DFT results

When MgMn2Ni9 (space group P4/mmm) is calculated with r²SCAN, the net magnetic moment μ is 1.0 μB per atom. We ran r²SCAN on Ga₂LiCsH₈ (space group R3̄) and found that its per-atom electron population of the occupied Cs(5p) states is 5.9, its occupied Cs 5p band centre relative to the VBM is -6.46 eV, its per-atom electron population of the occupied Ga(4s) states is 0.9, its occupied Ga 4s band centre relative to the VBM is -5.19 eV, its per-atom electron population of the occupied Ga(4p) states is 2.1 and its occupied Ga 4p band centre relative to the VBM is -0.79 eV. When UBaKBr₆ (space group P3̄1c) is calculated with r2SCAN+U, the E_hull is 56 meV per atom and the density is 3.94 g/cm³. We ran r²SCAN on AuRuLa₂ (space group P2/m) and found that its unscreened Drude plasma energy is 4.17 eV, its smallest eigenvalue of the unscreened plasma frequency tensor is 3.53 eV, its position of the lowest plasmon resonance is 11.14 eV, its −ε_1/ε_2 at 633 nm is 0.04, its solar absorptance of an opaque sample is 42 % and its daylight transmission at 10 nm thickness is 19 %. When NpKRbBr₆ (space group P3̄1c) is calculated with r2SCAN+rVV10, the net magnetic moment μ is 0.3 μB per atom. When NiBaF₆ (space group R3̄m) is calculated with r2SCAN+U, the ratio of bulk to shear moduli (K/G) is 2.46, the longitudinal sound velocity is 4.12 km s⁻¹, the transverse sound velocity is 2.11 km s⁻¹, the Debye-averaged speed of sound is 2.37 km s⁻¹, the Debye temperature is 295 K and the lower limit of lattice thermal conductivity is 0.81 W m-1 K-1. We ran r²SCAN on Ta₃B₂As (space group P6₃/mmc) and found that its unscreened Drude plasma energy is 2.75 eV, its smallest eigenvalue of the unscreened plasma frequency tensor is 2.23 eV, its position of the lowest plasmon resonance is 22.11 eV, its solar absorptance of an opaque sample is 46 %, its daylight transmission at 10 nm thickness is 23 % and its hyperbolic bandwidth is 0.00 eV. When MnZr₂B₂ (space group P4/mbm) is calculated with r²SCAN, the absolute value of eQV_zz/h at the manganese nucleus is 17.4 MHz, the Mn NQR frequency ν_NQR (highest line) is 5.15 MHz, the V_zz(B) is 0.43 ×10²¹ V/m², the B quadrupolar asymmetry parameter η_Q is 0.16, the absolute value of eQV_zz/h at the boron nucleus is 0.421 MHz and the B NQR frequency ν_NQR (highest line) is 0.212 MHz. When SnGa₂InBa (space group Imm2) is calculated with r²SCAN, the average interband ε₂ between 800 and 2500 nm is 32. When RuCu₃K₂F₁₂ (space group C2) is calculated with r²SCAN, the electron DOS effective mass is 14 m_e, the effective density of states at the conduction band edge at 300 K is 1.4e+21 cm^-3, the ΔE to next CB (same spin) is 0.00 eV, the effective mass of holes is 36 m_e, the density of states effective mass of holes is 13 m_e and the effective density of states for holes at T = 300 K is 1.2e+21 cm^-3. When CsPt(PO4)2 (space group R-3) is calculated with r²SCAN, the Pt 5d PDOS at E_F (states/eV/Pt atom) is 0.74, the P 3p PDOS at E_F (states/eV/P atom) is 0.006 and the O 2p PDOS at E_F (states/eV/O atom) is 0.31. When AgHfSc (space group Cmcm) is calculated with r²SCAN, the wavelength at the reflectance minimum is 510 nm and the reflectance at the dip is 50 %. When W₃Ba₂O₁₀ (space group C2/m) is calculated with HSE06, the computed E_gap is 0.9 eV. When NiMg₂Si (space group P6₃/mmc) is calculated with r²SCAN, the CIELAB lightness is 75, the redness (a*) is 0.00, the b* value is 0.00 and the chroma C* is 0.00. When CeNa₃F₈ (space group Pm3̄m) is calculated with r²SCAN, the per-atom electron population of the occupied Ce(5d) states is 1.1, the occupied Ce 5d band center relative to the Fermi level is -2.31 eV, the per-atom electron population of the occupied Ce(4f) states is 0.8, the occupied Ce 4f band center relative to the Fermi level is -1.13 eV, the per-atom electron population of the occupied F(2p) states is 5.5 and the occupied F 2p band center relative to the Fermi level is -1.25 eV. We ran r²SCAN on Zn₂AuLa₈ (space group C2/m) and found that its DOS at the Fermi level is 0.85 per eV per atom.